SiOCH, modeled as methylated amorphous SiO2 with 2.8 Si-CH3 and 1.4 OH per nm², (2,4-dimethylpentadienyl)(ethylcyclopentadienyl)ruthenium adsorbed on a full inhibitor layer of (dimethylamino)trimethylsilane (bound by SiMe3(NMe2) + H* → SiC3H9* + C2H7N; 0.7 per nm²), 1.45 nm² cell, gas at 10 Pa by transition-state theory on ωB97M-V//r²SCAN+rVV10 (remark: not checked against measurements; one patch of a glass that a learned potential made; the slab may have a lower form; with estimated vibrations) -> log10 of the fractional coverage of physisorbed or chemisorbed intact molecules in equilibrium with the gas at 250 °C, not counting reactions -8.2